Computed values

compound; space group; system; functional; remark; result
amorphous In-Ga oxide (In:Ga = 1:2); -; Ga atom (bonded to 4 O at 1.84 to 1.90 Å), defect-free, quenched sample 7; LAK on r2SCAN geometries; "such values missed their lab check; a learned potential made the glass"; nuclear quadrupole coupling constant C_Q of ⁷¹Ga -15.3 MHz
germanium dangling bond back-bonded to three germanium atoms near the interface of GeO2 with Ge(110); -; 0.9 Å into the Ge from interface 1; hybrid DFT (HSE06); "one site in one model; one charge is only metastable; this method failed its lab check on Si and SiC"; trap energy ET − EV for the +1/0 transition, referenced to the Ge valence band -0.23 eV
interstitial O in non-crystalline In-Zn oxide of metal ratio In:Zn = 5:1; -; at a site where it rests at charge 0 as a peroxide ion, with O bonded to Zn at 2.02 Å, Zn at 2.04 Å, In at 2.26 Å, and O bonded to In at 2.14 Å, In at 2.15 Å, Fermi level at the conduction band minimum, against ½O2; DFT (r2SCAN); "a learned potential made the glass; not checked against measurements, and a related check on crystals missed; one site in one model; includes a lasting rearrangement of the glass"; defect formation energy E^f[X^q] for q = 0 0.93 eV
bare tetragonal SrTiO3(001), TiO2-ended; -; ordered monolayer of the carboxylic acid C5H10O2 (R-COOH → RCOO* + H*, R = butyl, H* on a surface anion), 4.95 molecules per nm², 3 per cell; rev-vdW-DF2; "this kind of calculation missed its lab check; such changes were mostly too negative"; work function shift ΔΦ on coating (vacuum-level step, excluding band bending) -0.71 eV
stibnite diantimony trisulfide; -; molybdenum in an interstitial position (Mo(i)); r2SCAN+rVV10; this charge state isn't settled; shortest Mo–S bond length, q = -4 2.41 Å
freestanding anatase (I41/amd) TiO2 (101) slab with 6 cation layers; -; 2×1 cell, bare, doped with 2 Nd for Ti and 1 O vacancy per 39 Å² cell, dopants in the second cation layer; r2SCAN on r2SCAN+rVV10 geometries; "not checked against measurements; includes a move of the O vacancy to the surface"; "solution energy (taking up hexagonal Nd2O3 and giving off rutile TiO2) 0.561 eV per Nd; ΔE_vac(doped) − ΔE_vac(undoped) with ΔE_vac taken as dopant-side face minus far face -0.25 eV"
pristine C54 TiSi2(001); -; "C atom (bonded to 2 F and 2 C; one of 4 alike) of intact adsorbed octafluorocyclobutane, coverage 0.64 per nm²"; r2SCAN+rVV10; "the thin slab distorts; the surface is metastable, as it has a lower form; at best metastable, as a reacted form is lower"; "smallest bond length d(C–F) 1.33 Å; longest C–F bond 1.34 Å; bond distance R(C–C) 1.57 Å; vertical distance above the highest heavy atom of the adsorbate-free surface 3.9 Å"
the aqueous oxidation of the Si-Ge bond of SiH2(OH)-GeH3 (a cluster model of SiGe) by H2SO5; -; 3 further explicit waters, etchant at 1 mol/L, its parts already together, multistep oxidation; LC-ωPBE-D3(BJ)/SMD//B3LYP-D4; "this method missed its lab check; a lower path may exist; ωB97M-V's barriers for Ge and SiGe are far above those from measured etch rates"; "activation free energy at 25 °C (largest rise from the reactants or any earlier minimum) 109.2 kJ mol⁻¹; base-10 logarithm of the per-bond Eyring rate in s⁻¹ at 25 °C and a pre-associated etchant concentration of 1 mol L⁻¹ -6.3"
reaction TaCp(NH)* → Ta(Cp)* + NH* on N-terminated ε-TaN(10-11); -; -; RPBE//rev-vdW-DF2; no saddle was found on the path; Ea along the proposed path (from the adsorbed reactant) 0.41 eV
Co (cobalt metal); No. 194; in uniaxial strain normal to (11-20), lateral lattice held; DFT-PBEsol; past the first instability in PBEsol; "volumetric strain at a tensile strain of 30% 30.0 %; volumetric strain at a tensile strain of 33% 33.0 %; volumetric strain at a tensile strain of 36% 36.0 %; volumetric strain at a tensile strain of 39% 39.0 %; volumetric strain at a tensile strain of 42% 42.0 %; volumetric strain at a tensile strain of 45% 45.0 %"
monoclinic HfO2(001) on amorphous SiO2; -; "Si atom (bonded to 3 O at 1.62 to 1.71 Å and 1 Si at 2.36 Å; 1.4 Å from the defect's centre; 1.5 Å into the amorphous SiO2 from the interface) at an O vacancy (charge 0; 2.0 Å into the amorphous SiO2 from the interface) in a stack"; PBEsol ΔSCF on HSE06 geometries; "atoms' shifts narrowly missed their lab check; one small model of the interface; the frozen core made Si's shifts 12% too large in test molecules"; "Si 2p core-level shift relative to the same atom in the defect-free structure -0.95 eV; Si 2p ΔBE, initial-state part (with defect minus without, same atom) -0.49 eV; final-state term of ΔEB(Si 2p) relative to the same atom in the defect-free model -0.46 eV"
amorphous multicomponent oxide with In, Ga and Zn cations in a mole ratio of 4:1:1; -; "O atom (of a hydroxyl; neighbours Zn at 2.06 Å (which has 4 O), Zn at 2.18 Å (4 O), In at 2.35 Å (6 O); H at 0.969 Å; 0.97 Å from the defect) at an O vacancy holding two H (charge +2; as one H on metal and a hydroxyl; the missing O was bonded to 3 In and 1 Zn; nearest metals In at 2.1 Å, In at 2.3 Å, Zn at 2.3 Å, In at 2.6 Å and Ga at 3.3 Å)"; HSE06 on r2SCAN geometries; "such values missed their lab check; a learned potential made the glass"; "electric quadrupole coupling constant C_Q of the O-17 nucleus -6.11 MHz; asymmetry parameter η of the electric field gradient tensor 0.02"
reaction of SnCl2 with PH3 to form Sn(PH2)Cl and HCl in the gas phase; -; -; r2SCAN-D4//ωB97X-D3(BJ); "the same calculation in ωB97M-V missed its lab check on activation energies; the saddle lies below the separated products"; activation enthalpy at 298 K relative to the separated reactants on the singlet surface 60.7 kJ mol⁻¹
shorted PbZr0.5Ti0.5O3 FeCAP (P4mm phase, (001) orientation) with LaO-terminated LaNiO3(001) on both sides; -; 17 cation planes thick, ending in (Zr,Ti)O2, ordered alloy, cubic perovskite LaNiO3 strained to fit the film, abrupt single-domain model, planes counted from the interface that the polarization points away from; r2SCAN+rVV10; "not checked against measurements; the electrode is strained by up to 5.1%"; "average atoms-in-molecules (AIM) charge per cation in cation layer 13 2.47 e; average atoms-in-molecules (AIM) charge per cation in cation layer 14 1.41 e; average atoms-in-molecules (AIM) charge per cation in cation layer 15 2.47 e; average atoms-in-molecules (AIM) charge per cation in cation layer 16 1.40 e; average atoms-in-molecules (AIM) charge per cation in cation layer 17 2.44 e"
decomposition of surface-bound MoBr4 to surface-bound MoBr3 and Br on Si-terminated Mo3Si(110) bearing an Br precoverage of 7.4 per nm²; -; 1.35 nm² cell; harmonic transition-state theory on r2SCAN+rVV10//rev-vdW-DF2; "the same calculation in rev-vdW-DF2 missed its lab check on clean surfaces' barriers; may be too fast, as any rise to the separated fragments isn't counted"; "decadic logarithm of the forward rate coefficient in s⁻¹ at 200 °C -16.1; decadic logarithm of the forward rate coefficient in s⁻¹ at 300 °C -11.6; decadic logarithm of the forward rate coefficient in s⁻¹ at 400 °C -8.4; log10 of the reactive sticking coefficient at 300 °C, neglecting site blocking by the layer -24.8"
the first transition state in the aqueous cleavage of the Ti-N bond of Ti(OH)3-NHTi(OH)3 (a cluster model of the oxidised surface of a nitride of Ti) by HF with H3O⁺; -; "3 further explicit waters, etchant at 1 mol/L, its parts already together, a path on which the metal first binds the new group; at this point: Ti-F forms"; B3LYP-D4/C-PCM; -; modulus of the imaginary frequency ωi 88 cm^-1
the aqueous cleavage of the Ge-Ge bond of GeH-Ge at a corner of a ten-atom cage cut from germanium and capped with H, as on a (111) face (a cluster model of germanium) by HF; -; 3 further explicit waters, etchant at 1 mol/L, dissociative path; ωB97M-V/SMD//B3LYP-D4; "this method missed its lab check; ωB97M-V's barriers for Ge and SiGe are far above those from measured etch rates"; "gas-phase electronic term ΔE‡_gas of the Gibbs energy of activation at 25 °C 223.9 kJ mol⁻¹; continuum solvation contribution to the Gibbs energy of activation at 25 °C -79.4 kJ mol⁻¹; ΔZPE‡ at 25 °C -13.0 kJ mol⁻¹; thermal enthalpy contribution to ΔG‡ at 25 °C 7.9 kJ mol⁻¹; contribution of the entropy of activation to ΔG‡ at 25 °C (−TΔS‡) 37.7 kJ mol⁻¹"
isolated slab with 8 metal-atom layers built from bulk ferroelectric Pca21 Hf0.5Zr0.5O2 in the (101) orientation; -; polar axis c, Hf and Zr in alternate planes, with 1 × (O added as a peroxide) on each face per 37 Å² cell; r2SCAN+rVV10; "not checked against measurements; it may have no barrier to the lower form; only metastable"; "average bond distance in metal layer 7 counting from the positively polarised surface 2.107 Å; average bond distance in metal layer 8 counting from the positively polarised surface 2.104 Å"
gaseous RuCl2(NH2); -; name: amidodichlororuthenium; G0W0@ωB97X-D3(BJ)//ωB97X-D3(BJ); not checked against measurements; "binding energy of occupied level 13, counted from the highest, with levels of like energy grouped 15.7 eV; binding energy of occupied level 14, counted from the highest, with levels of like energy grouped 18.2 eV; binding energy of occupied level 15, counted from the highest, with levels of like energy grouped 24.3 eV; binding energy of occupied level 16, counted from the highest, with levels of like energy grouped 27.7 eV"
amorphous Hf2Si2O5N2 network; -; one triplet O2 molecule, at one cell's lowest site, centred 2.46 Å from the nearest atom of the undisturbed glass, closest contact O to O 2.52 Å; r2SCAN+rVV10; "not checked against measurements; a learned potential made the glass; the search can miss sites where the gas takes an electron or reacts"; "E_sol (vs. free gas, < 0 if bound) 0.56 eV; E_sol(with ZPE) − E_sol(without ZPE) 0.06 eV"
bond scission in adsorbed HfHNF yielding HfHF* + N* on the Hf/N termination of HfN(100); -; -; RPBE//rev-vdW-DF2; -; transition-state energy relative to the adsorbed reactant 3.16 eV
amorphous multicomponent oxide with In, Ga and Zn cations in a mole ratio of 1:4:1; -; "O atom (bonded to 1 In, 2 Ga and 1 Zn; 3.06 Å from the defect) at interstitial H (charge +1; as a hydroxyl; nearest metals Ga at 2.4 Å, Ga at 2.4 Å, Zn at 2.4 Å, Ga at 2.8 Å and Zn at 3.1 Å)"; DFT (r2SCAN); "not checked against measurements; a learned potential made the glass; without the cell's charged background, about 0.2 eV higher per unit of positive charge; with the core hole its sign may differ"; "initial-state O 1s core-level shift (CLS) from the mean O binding energy in the defect-free film 0.10 eV; O 1s BE shift (initial state only, same atom, defective minus pristine) -0.01 eV"
an O vacancy near the interface of HfO2 on GaAs(110); -; 0.8 Å into the amorphous HfO2 from interface 1, the upper (110) face of GaAs against HfO2, at a site bonded to 1 Ga + 2 Hf; TASK; "one site in one model; not converged with the cell's size; the same calculation in HSE06 missed its lab check"; "defect effective U parameter centered on charge state 0 1.47 eV; defect effective U parameter centered on charge state -1 0.06 eV"
pristine α-Al2O3(0001); -; "surface Al atom (bonded to 3 O, and to Cl of the adsorbate; 0.4 Å above the adsorbate-free surface's top heavy atom) beside the adsorbed product of the step BCl3 → BCl2* + Cl*, coverage 0.73 per nm²"; r2SCAN ΔSCF on r2SCAN+rVV10 geometries; "its lab check passed, but had no case like this; its calibration, in a metal, may not carry over; the product may have lower forms"; EB(Al 2p3/2) (adsorbate-free surface E_vac = 0, calibrated to one experimental line) 80.00 eV
SrF2 (strontium difluoride); No. 225; fluorite-type structure, in tension along [110], other stresses relaxed; DFT (r2SCAN); "this method missed its lab check; in r2SCAN an instability sets in before the peak"; "theoretical tensile strength, taken at the first true-stress peak 11.6 GPa; ideal strength to Young's modulus ratio 0.130"
loss of CH3 from adsorbed Ti(CH3)Cl3, giving TiCl3* and CH3*, on Al-terminated Al3Ti(110) already carrying 7.1 CH3 per nm²; -; 1.4 nm² cell; RPBE//rev-vdW-DF2; "an adsorbed state may be short-lived; the layer has a lower arrangement that the search missed; the saddle has no imaginary mode on a rigid slab; the program warned about an electronic state; the search may have missed a lower arrangement of the layer; the layer is metastable; a lower path may have been missed; the reactant is unbound in this method, so this means little"; transition-state energy relative to the adsorbed reactant 2.08 eV
a-SiO2 (4.1 OH/nm²); -; band of the antisymmetric deformation of CH3 bonded to N (2 modes per cell) at the reacting site after the step O-H* + (O)2Hf(NEtMe)2* → (O)3Hf(NEtMe)* + HNEtMe (earlier: Hf(NEtMe)4 binds at O-H and loses NEtMe as HNEtMe, then the grafted group loses NEtMe as HNEtMe to another O-H), 1.5 nm² cell; r2SCAN+rVV10; "such values missed their lab check in r2SCAN+rVV10; one small patch, and a learned potential made the glass; the product may have lower forms"; "ω_harm (lowest mode of the band) 1470 cm^-1; highest harmonic frequency in the band 1501 cm^-1"
aqueous oxidation of the Si-Si bond of SiH2(NH2)-SiH3 (a cluster model of silicon-rich nitride) by peracetic acid; -; 3 further explicit waters, etchant at 1 mol/L, multistep oxidation; r2SCAN-D4/SMD//B3LYP-D4; "this method missed its lab check; the change with temperature is unreliable; probably overstates the barrier, as another protonated group would leave first"; log10 of the pseudo-first-order Eyring rate constant per bond in s⁻¹ at 80 °C and 1 mol/L etchant 9.0
[Co(C4H3O6)(H2O)3] (solvent: water); -; "octahedral, singlet, ligand bound by 1 alcohol O and 2 carboxyl O, protonated at alcohol O; ligand, in any protonation state: L-tartrate"; B3LYP-D4/C-PCM with no outer waters; -; largest harmonic vibrational wave number ν̃ 3795 cm^-1
amorphous In-Ga-Zn oxide (In:Ga:Zn = 2:3:1); -; "Ga atom (bonded to 4 O; 3.62 Å from the defect) at interstitial H (charge -1; as H on metal; nearest metals Ga at 1.7 Å, Zn at 1.7 Å, Ga at 2.5 Å, In at 3.5 Å and In at 3.6 Å)"; DFT (r2SCAN); "not checked against measurements; a learned potential made the glass; usually not the lowest form at this charge; includes a lasting rearrangement of the glass; without the cell's charged background, about 0.2 eV higher per unit of positive charge; with the core hole its sign may differ"; "initial-state Ga 1s core-level shift (CLS) from the mean Ga binding energy in the defect-free film -0.26 eV; Ga 1s BE shift (initial state only, same atom, defective minus pristine) -0.33 eV"
solid HfF4; C2/c; etch reaction HfF4(s) + 2 iPrOH(g) → HfF2(OiPr)2(g) + 2 HF(g); r2SCAN+rVV10; -; overall reaction energy, normalised to the number of atoms removed 3.48 eV
MoH2(EtCp)2 adsorbed on Mo(110) precovered with 9.1 O per nm²; -; 1.75 nm² cell; optB88-vdW//rev-vdW-DF2; "the same calculation in rev-vdW-DF2 missed its lab check on clean surfaces; an adsorbate's ring lies on the surface, and has nearly left its metal"; adsorption energy E_ads (negative = bound) -3.38 eV